crystal	symmetry	case	functional	calculated band gap [eV]
MoSnSe4	Imm2	-	PBEsol+DMFT	0.0
RbPbBi	P6_3mc	on the lattice of RbSnBi	HSE06	0.3